DFT results

rev-vdW-DF2 gives the reaction Ru(cod)(CO)3* → Ru(cod)(CO)2* + CO* on Ru(0001) precovered with 7.5 NH per nm² (1.59 nm² cell, cod: 1,5-cyclooctadiene) (remark: this method missed its lab check on clean surfaces' barriers; the layer has a lower arrangement that the search missed) an energy of the transition state relative to the gas-phase reactant of -3.08 eV.

rev-vdW-DF2 predicts that the loss of one H atom from adsorbed CH₃OH to the Mo(110) surface, leaving CH₃O* and H*, at a CH₂CHCHCH₂ precoverage of 1.8 per nm² (lateral cell area: 1.12 nm²) (remark: this method missed its lab check on clean surfaces' barriers; the layer has a lower arrangement that the search missed; any barrier to entering the layer is left out) has an energy of the transition state relative to the gas-phase reactant of -0.64 eV.

optB88-vdW//rev-vdW-DF2 predicts that the reaction Sc(acac)3* → Sc(acac)2* + acac* on Al/Sc-terminated Al3Sc(111) precovered with 3.4 C2H5 per nm² (2.03 nm² cell, acac: acetylacetonate) (remark: the same calculation in rev-vdW-DF2 missed its lab check on clean surfaces' barriers; DFT didn't follow the whole path) has an energy of the transition state relative to the gas-phase reactant of -1.07 eV and an energy of the transition state less that on the clean surface, both relative to the gas of 1.50 eV.

RPBE//rev-vdW-DF2 predicts that the reaction Ni(tmeda)Cl2* → Ni(CH3N(CH2)CH2CH2N(CH3)CH3)Cl2* + H* on Al/Ni-terminated NiAl(110) precovered with 7.3 CH3 per nm² (1.64 nm² cell, tmeda: tetramethylethylenediamine) (remark: any barrier to entering the layer is left out; may be bound too weakly, as this method favours another spin; further bonds break past the saddle) has an energy of the transition state relative to the gas-phase reactant of 2.40 eV.

optB88-vdW//rev-vdW-DF2 gives the reaction Ti(N(CH3)2)3(Cp)* → Ti(CH3NCH2)(N(CH3)2)2(Cp)* + H* on Si/Ti-terminated C54-TiSi2(131) (axes a < b < c) (remark: the same calculation in rev-vdW-DF2 missed its lab check; the barrier may be too low, as DFT didn't follow the whole path) an energy of the transition state relative to the gas-phase reactant of -1.07 eV.

RPBE//rev-vdW-DF2 gives the reaction SiH₃N(CH₃)₂* → N(CH₃)₂* + SiH₃* on the Co/Si termination of CoSi(100) precovered by Cl at 8.5 per nm² (lateral cell area: 1.17 nm²) (remark: the surface itself rearranges; the layer rearranges into a higher form than its reference, and a lower one may exist; a lower path, on which other bonds change too, may exist; only an estimate, as no saddle converged) an energy of the transition state relative to the gas-phase reactant of 5.65 eV.

optB88-vdW//rev-vdW-DF2 predicts that the reaction [CH3][N]1[SiH]2[N]([CH3])[C]12[CH3]* → [CH3][N]1[Si]2[N]([CH3])[C]12[CH3]* + H* on Ni/Si-terminated NiSi(010) (axes b < a < c) (remark: the same calculation in rev-vdW-DF2 missed its lab check; it probably has a faster way to split) has an energy of the transition state relative to the gas-phase reactant of -2.59 eV.

optB88-vdW//rev-vdW-DF2 gives SiH₃Cl* → SiH₂Cl* + H* on CoSi₂(111), Si-terminated, 6.3 CH₂CHCH₂ nm⁻² precoverage (lateral cell area: 1.12 nm²) (remark: the same calculation in rev-vdW-DF2 missed its lab check on clean surfaces' barriers; the barrier may be too high, as the path starts above the reactants' lowest state; the surface itself rearranges; the layer rearranges into a higher form than its reference, and a lower one may exist; the search may have missed a lower arrangement of the layer; a lower path may have been missed; DFT didn't follow the whole path) an energy of the transition state relative to the gas-phase reactant of 1.69 eV.

RPBE//rev-vdW-DF2 gives the reaction Ru(Me-amd)2(CO)2* → Ru(Me-amd)(CO)2* + Me-amd* on Al-terminated RuAl(100) precovered with 2.5 CH3 per nm² (1.61 nm² cell, Me-amd: N,N'-dimethylacetamidinate) (remark: the barrier may be far too high, as the path may not begin at the reactant's lowest pose; any barrier to entering the layer is left out; DFT didn't follow the whole path) an energy of the transition state relative to the gas-phase reactant of 0.38 eV.

optB88-vdW//rev-vdW-DF2 predicts that the reaction AlH3(N(CH3)3)* → AlH2(N(CH3)3)* + H* on Al-terminated θ-CuAl2(001) precovered with 2.2 hfac per nm² (1.83 nm² cell, hfac: hexafluoroacetylacetonate) (remark: the same calculation in rev-vdW-DF2 missed its lab check on clean surfaces' barriers; the layer has a lower arrangement that the search missed; counts from the reactant's rearranged layer; the top may be too high, as its layer is in a higher form than the reactant's; the search may have missed a lower arrangement of the layer) has an energy of the transition state relative to the gas-phase reactant of -1.66 eV.

RPBE//rev-vdW-DF2 predicts that Si₂H₆(a) → SiH₃SiH₂(a) + H(a) on Si-terminated TaSi₂(101̄2) predosed to a coverage of 15.7 F atoms/nm² (lateral cell area: 1.53 nm²) (remark: the layer has a lower arrangement that the search missed; the surface itself rearranges; counts from the reactant's rearranged layer; the search may have missed a lower arrangement of the layer; may include a further rebuilding of the surface) has an energy of the transition state relative to the gas-phase reactant of 1.25 eV.

RPBE//rev-vdW-DF2 gives the reaction Ni(CH2CHCH2)(Cp)* → Ni(CH2CHCH)(Cp)* + H* on Ni-terminated δ-Ni2Si(100) (axes b < a < c) precovered with 22.9 Ni per nm² (lateral cell area: 1.05 nm²) (remark: the barrier may be too high, as the path starts above the reactants' lowest state; the program warned about an electronic state) an energy of the transition state relative to the gas-phase reactant of -1.09 eV.

RPBE//rev-vdW-DF2 predicts that SiH₂I₂(a) → SiH₂I(a) + I(a) on Si-terminated NbSi₂(101̄2) predosed to a coverage of 9.1 Cl atoms/nm² (lateral cell area: 1.53 nm²) (remark: the layer has a lower arrangement that the search missed; the surface itself rearranges; counts from the reactant's rearranged layer; the top may be too high, as its layer is in a higher form than the reactant's; the search may have missed a lower arrangement of the layer; may include a further rebuilding of the surface) has an energy of the transition state relative to the gas-phase reactant of 4.31 eV.

RPBE//rev-vdW-DF2 predicts that SiH₂F₂* → SiH₂F* + F* on Ir(100) (remark: it probably has a faster way to split; only an estimate, as no saddle converged; a reactant or product has no intact minimum) has an energy of the transition state relative to the gas-phase reactant of 0.30 eV.

RPBE//rev-vdW-DF2 predicts that MoO₂Br₂(a) → MoOBr₂(a) + O(a) on Si-terminated Mo₃Si(110) predosed to a coverage of 14.8 H atoms/nm² (lateral cell area: 1.35 nm²) (remark: the barrier may be too high, as the path starts above the reactants' lowest state; the layer rearranges into a higher form than its reference, and a lower one may exist) has an energy of the transition state relative to the gas-phase reactant of 0.10 eV and an energy of the transition state less that on the clean surface, both relative to the gas of 0.72 eV.

RPBE//rev-vdW-DF2 gives the reaction NiCp(NO)* → Ni(Cp)* + NO* on Si-terminated NiSi2(111) precovered with 2.6 N(CH3)2 per nm² (lateral cell area: 1.15 nm²) an energy of the transition state relative to the gas-phase reactant of 1.06 eV.

optB88-vdW//rev-vdW-DF2 predicts that the reaction RhH(CO)4* → Rh(CO)4* + H* on Rh(111) precovered with 6.0 NH per nm² (1.01 nm² cell) (remark: the same calculation in rev-vdW-DF2 missed its lab check on clean surfaces' barriers; the layer rearranges into a higher form than its reference, and a lower one may exist; the top lies below the separated reactants or products) has an energy of the transition state relative to the gas-phase reactant of -2.91 eV.

r²SCAN+rVV10//rev-vdW-DF2 gives the reaction SiHCl3* → SiCl3* + H* on Si-terminated tetragonal MoSi2(112) precovered with 6.5 Br per nm² (1.24 nm² cell) (remark: the same calculation in rev-vdW-DF2 missed its lab check on clean surfaces' barriers; the layer has a lower arrangement that the search missed; the surface itself rearranges; counts from the reactant's rearranged layer; the top may be too high, as its layer is in a higher form than the reactant's) an energy of the transition state relative to the gas-phase reactant of 1.17 eV.

r²SCAN+rVV10//rev-vdW-DF2 gives the reaction Al(N(CH₃)₂)2(Cp)* → Al(N(CH₃)₂)2* + (Cp)* on Al-terminated Ni₂Al₃(101̄1) (remark: the same calculation in rev-vdW-DF2 missed its lab check) an energy of the transition state relative to the gas-phase reactant of -3.04 eV.

rev-vdW-DF2 predicts that the reaction HCl* → Cl* + H* on Ru/Si-terminated CsCl-type RuSi(110) precovered with 8.2 Cl per nm² (lateral cell area: 0.97 nm²) (remark: this method missed its lab check on clean surfaces' barriers; the layer has a lower arrangement that the search missed; the surface itself rearranges; the layer rearranges into a higher form than its reference, and a lower one may exist; the search may have missed a lower arrangement of the layer) has an energy of the transition state relative to the gas-phase reactant of 0.37 eV.

RPBE//rev-vdW-DF2 gives N(CH₃)₂* + SiI₃* formation from SiI₃N(CH₃)₂* on the (210) plane of HfSi with a terminating Si layer (unit cell edges b < c < a) (remark: it probably has a faster way to split; only an estimate, as no saddle converged) an energy of the transition state relative to the gas-phase reactant of -0.26 eV.

optB88-vdW//rev-vdW-DF2 gives the reaction WOCl4* → WCl4* + O* on Si-terminated tetragonal WSi2(112) precovered with 5.6 I per nm² (1.24 nm² cell) (remark: the same calculation in rev-vdW-DF2 missed its lab check on clean surfaces' barriers; the layer has a lower arrangement that the search missed; the barrier may be too high, as the path starts above the reactants' lowest state; the surface itself rearranges; the layer rearranges into a higher form than its reference, and a lower one may exist; may include a further rebuilding of the surface) an energy of the transition state relative to the gas-phase reactant of 0.28 eV.

RPBE//rev-vdW-DF2 gives the reaction Al(iPr-amd)(CH3)2* → Al(CH3)2* + iPr-amd* on Co(0001) (iPr-amd: N,N'-diisopropylacetamidinate) (remark: the barrier may be far too high, as the path may not begin at the reactant's lowest pose; only an estimate, as no saddle converged) an energy of the transition state relative to the gas-phase reactant of 3.42 eV.